Calculated properties

When Na2CrF4 [P21/c, #14] is calculated with r2SCAN+U, the bulk modulus B0 is 51 GPa.